DFT-r2SCAN predicts that Pb3Ru2O8 (C2) has a shear modulus of 58 GPa and a Young's modulus of 145 GPa.
r2SCAN+U predicts that Ca1 O9 V4 (P4/n, no. 85) has a shear modulus of 47 GPa and a Young's modulus of 113 GPa.
DFT-r2SCAN gives Ta2V6Ru16ZnGe7 (Fm-3m) a shear modulus of 127 GPa and a Young's modulus of 326 GPa.
r2SCAN+U predicts that Ba1 F6 Mn1 (R-3m, no. 166) has a shear modulus of 27 GPa and a Young's modulus of 71 GPa.
r2SCAN+rVV10 predicts that Se3 Si1 V1 (R-3, no. 148) has a shear modulus of 22 GPa and a Young's modulus of 55 GPa.
In experiments on P2O5 (amorphous), the shear modulus is 12.1 GPa and the Young's modulus is 31.4 GPa. r2SCAN+rVV10 predicts that diphosphorus pentoxide (P<sub>2</sub>O<sub>5</sub>) (Pmn2<sub>1</sub>, no. 31) has a shear modulus of 34 GPa and a Young's modulus of 82 GPa.
r2SCAN+U+rVV10 gives Br6 K2 Mo1 (P4/mnc, no. 128) a shear modulus of 9 GPa and a Young's modulus of 23 GPa.
r2SCAN+U predicts that Ba2 Cu1 O8 Pt1 Y2 (Pnma, no. 62) has a shear modulus of 67 GPa and a Young's modulus of 171 GPa.
DFT-r2SCAN gives Ga1 In2 Mn1 Ti4 (P4/mmm, no. 123) a shear modulus of 69.4 GPa and a Young's modulus of 170 GPa.
r2SCAN+U predicts that Fe3GeO6 (Cm) has a shear modulus of 54 GPa and a Young's modulus of 144 GPa.
r2SCAN+U gives BaV<sub>4</sub>O<sub>10</sub>·4H<sub>2</sub>O (P-1, no. 2) a shear modulus of 31 GPa and a Young's modulus of 80 GPa.
DFT-r2SCAN gives Au8 Pd3 (C2/m, no. 12) a shear modulus of 36 GPa and a Young's modulus of 100 GPa.
DFT-r2SCAN predicts that Al4 Mn3 Si4 W1 (C2, no. 5) has a shear modulus of 102 GPa and a Young's modulus of 244 GPa.
DFT (LDA) gives Fe6 Ti2 W5 (R-3m, no. 166) a shear modulus of 120 GPa and a Young's modulus of 318 GPa.
DFT-r2SCAN gives Li1 Mn3 Te4 (Pm-3m, no. 221) a shear modulus of 29 GPa and a Young's modulus of 74 GPa.
DFT-r2SCAN predicts that B1 Ni6 Si2 (P-62m, no. 189) has a shear modulus of 87 GPa and a Young's modulus of 231 GPa.
r2SCAN+U gives Fe1 Ga2 Mn1 O12 Rh4 (P-6m2, no. 187) a shear modulus of 90 GPa and a Young's modulus of 238 GPa.
Measurements on Bi2Se3 (R-3m) find a Young's modulus of 110.2 GPa (Se-deficient, Bi-rich, c-axis-oriented film on InP(111), nanoindentation). r2SCAN+D4 predicts that bismuth(III) selenide (Bi<sub>2</sub>Se<sub>3</sub>) (R-3c, no. 167) has a shear modulus of 11 GPa and a Young's modulus of 30 GPa.
DFT-r2SCAN predicts that Al1 Mn2 Zn1 (P4/mmm, no. 123) has a shear modulus of 61 GPa and a Young's modulus of 151 GPa.
DFT-r2SCAN predicts that cubic perovskite SrCuO<sub>3</sub> has a shear modulus of 75 GPa and a Young's modulus of 193 GPa.
DFT-r2SCAN predicts that Ag1 Na2 O4 Si1 (P4/nmm, no. 129) has a shear modulus of 36 GPa and a Young's modulus of 93 GPa.
DFT-r2SCAN predicts that Hf1 Ti2 (P6/mmm, no. 191) has a shear modulus of 65 GPa and a Young's modulus of 161 GPa.
DFT-r2SCAN gives MnFeRu2Al2 (P4/mmm) a shear modulus of 98 GPa and a Young's modulus of 246 GPa.
r2SCAN+rVV10 gives the potassium manganese oxide KMnO₄ (Pnma, #62) a shear modulus of 9 GPa and a Young's modulus of 24 GPa.
DFT-r2SCAN gives B4 Be4 Re3 (I4/mmm, no. 139) a shear modulus of 107 GPa and a Young's modulus of 284 GPa.
DFT-r2SCAN predicts that Pa2GeS (R-3m) has a shear modulus of 47 GPa and a Young's modulus of 125 GPa.
DFT-r2SCAN predicts that Al2 Co2 Ge2 Mn2 Sr1 (I4mm, no. 107) has a shear modulus of 60 GPa and a Young's modulus of 142 GPa.
DFT-r2SCAN gives Ir1 Si2 (Fm-3m, no. 225) a shear modulus of 28 GPa and a Young's modulus of 81 GPa.
DFT-r2SCAN gives C2 V1 W1 (P6<sub>3</sub>/mmc, no. 194) a shear modulus of 200.3 GPa and a Young's modulus of 503 GPa.
DFT-r2SCAN predicts that Cr5 S6 (C2/m, no. 12) has a shear modulus of 51 GPa and a Young's modulus of 126 GPa.
DFT-PBEsol gives HfTa2W2B4C3 (P-6m2) a shear modulus of 257.6 GPa and a Young's modulus of 614 GPa.
DFT-PBEsol gives Li1 Mo6 N12 V3 (P2<sub>1</sub>/c, no. 14) a shear modulus of 162 GPa and a Young's modulus of 404 GPa.